Simulation summary

optB88-vdW//rev-vdW-DF2 run on SiClF2 adsorbate on Mo3Si(110), Si-terminated (remark: the same calculation in rev-vdW-DF2 missed its lab check) finished: formation energy (gas-phase reference states: HF, SiH4, HCl, H2) = -4.61 eV
DD-PBE0 run on substitutional N at the O site in amorphous InGaZnO4 quenched at 3 K/ps, O site with d(O–Ga) = 1.85 Å and d(O–Zn) = 2.03, 2.07, 2.09 Å in the defect-free cell, ε_F at CBM, μ = ½E(N2) and ½E(O2) (remark: a learned potential made the glass; not checked against measurements, and a related check on crystals missed; a single hole may be bound too weakly; one site in one model; includes a lasting rearrangement of the glass) finished: E_form, charge state 0 = 4.68 eV
r2SCAN+rVV10//rev-vdW-DF2 run on Ir(111) with adsorbed Ir(CH2CHCH2)2(CH2CHCH) (remark: the same calculation in rev-vdW-DF2 missed its lab check) finished: E_form (ref. Ir(s), CH4(g), H2(g)) = 7.62 eV
r2SCAN+rVV10//rev-vdW-DF2 run on AlH(CH2CHCH2)/NiAl(110) with mixed Al/Ni termination (remark: the same calculation in rev-vdW-DF2 missed its lab check) finished: E_form (ref. Al(s), CH4(g), H2(g)) = 2.26 eV
DD-PBE0 run on substitutional Cl on the O site in amorphous In-Zn-O (In:Zn = 2:1), O site with original O–In bond lengths of 2.10, 2.18, 2.26 and 2.26 Å, E_F at the CBM, referenced to ½Cl2 and ½O2 (remark: a learned potential made the glass; not checked against measurements; one site in one model) finished: E_form, charge state +1 = 1.08 eV
rev-vdW-DF2 run on adsorbed AlH(N(CH3)3) on Al3Ta(110) with Al termination (remark: this method missed its lab check) finished: formation energy w.r.t. Al(s) + CH4(g) + NH3(g) + H2(g) = 1.85 eV
RPBE//rev-vdW-DF2 run on ring-C6 adsorbed on Ru(0001), ring-C6: a ring of bare carbon atoms (remark: the same calculation in rev-vdW-DF2 missed its lab check) finished: formation energy referenced to gas-phase CH4 and H2 = 11.55 eV
PBEsol on r2SCAN geometries run on hexagonal Zr in P63/mmc, no. 194, neutral single vacancy (remark: not checked against measurements) finished: E_form = 2.18 eV
optB88-vdW//rev-vdW-DF2 run on MoO adsorbed on Si-terminated tetragonal MoSi2(112) precovered with 16.9 Si per nm², 1.24 nm² cell (remark: the same calculation in rev-vdW-DF2 missed its lab check on clean surfaces; the surface itself rearranges; the layer rearranges into a lower form than its reference; the layer has a lower arrangement that the search missed) finished: E_form (ref. Mo(s), H2O(g), H2(g)) = -0.29 eV, change in adsorption energy relative to the clean surface (positive = weaker binding) = 0.42 eV
rev-vdW-DF2 run on BOCH(CH2N(CH3)2)(CH3)* on Cu(111) (remark: this method missed its lab check) finished: E_form relative to BH3, H2O, CH4, NH3 and H2 gases = 2.48 eV
r2SCAN+rVV10//rev-vdW-DF2 run on [CH3][N]1[Si]2[N]([CH3])[C]12[CH3] adsorbed on Co(0001) (remark: the same calculation in rev-vdW-DF2 missed its lab check) finished: formation energy (gas-phase reference states: CH4, NH3, SiH4, H2) = 2.92 eV
rev-vdW-DF2 run on SiBrCl2 adspecies on the Si termination of tetragonal WSi2(112) (remark: this method missed its lab check; some starts fell apart, so it may be short-lived) finished: formation energy (gas-phase reference states: HCl, SiH4, HBr, H2) = -3.57 eV